Simulation summary

La2WMoC3 in No. 8, B_C (next to 1 Mo and 1 W), 6.67% B substitution
functional: optPBE-vdW
density of states within about 0.4 eV of the Fermi level: 0.516 states/eV per atom

Cu3Ge in No. 194, neutral N_i, supercell size: 24 atoms
functional: DFT (LDA)
density of states within about 0.4 eV of the Fermi level: 0.290 states/eV per atom

CaLa2Ag6 in No. 191, neutral Ag_i, supercell size: 27 atoms
functional: optB88-vdW
density of states within about 0.4 eV of the Fermi level: 0.654 states/eV per atom

Sr2Rh4CuSb3 in No. 21
functional: HISS
density of states within about 0.4 eV of the Fermi level: 0.408 states/eV per atom

IrCoPbO6 in No. 149, neutral Co_i, supercell size: 27 atoms
functional: r²SCAN+rVV10
remark: doubtful: the cells may be in different spin or electronic states, so their differences needn't come from the stated change
density of states within about 0.4 eV of the Fermi level: 0.341 states/eV per atom

rock-salt ZrN in Fm-3m, C substituting for N, 1 in 16
functional: r²SCAN+rVV10
density of states within about 0.4 eV of the Fermi level: 0.310 states/eV per atom

delta-Ni2Al3, bismuth substituting for aluminum (6-fold site), substitution level 1/18
functional: DFT (LDA)
density of states within about 0.4 eV of the Fermi level: 0.274 states/eV per atom

Y2Rh3Ge in No. 166, La_Y, 1-in-8 replacement
functional: HSE12s
density of states within about 0.4 eV of the Fermi level: 0.397 states/eV per atom

Ta5W3 in No. 123
functional: DFT (LDA)
density of states within about 0.4 eV of the Fermi level: 0.900 states/eV per atom

La6Pd9Au3Si2Sb10 in No. 21, short dopant–dopant distance
functional: mBEEF
density of states within about 0.4 eV of the Fermi level: 0.355 states/eV per atom

Ta2W2MoSi10 in No. 42, neutral v_W (site 1 of 2), supercell size: 45 atoms
functional: DFT (r2SCAN)
density of states within about 0.4 eV of the Fermi level: 0.251 states/eV per atom

WTiMo2Te8 in No. 187, P_Te (site 1 of 4), 1-in-24 replacement
functional: rVV10
density of states within about 0.4 eV of the Fermi level: 0.370 states/eV per atom